First-principles data

[optB88-vdW//rev-vdW-DF2] Ti(cyclo[CCHCHCHCH])(CH3)2Cp adsorbed on Si-terminated C54-TiSi2(111) (remark: the same calculation in rev-vdW-DF2 missed its lab check): formation energy E_f with respect to solid titanium and gaseous CH₄ and H₂ = 10.51 eV
[optB88-vdW//rev-vdW-DF2] MoO(NH)(OH) on β-Mo₂N(001) with both Mo and N atoms in the terminating layer (remark: the same calculation in rev-vdW-DF2 missed its lab check): formation energy relative to Mo(s), NH₃(g), H₂O(g) and H₂(g) = -2.65 eV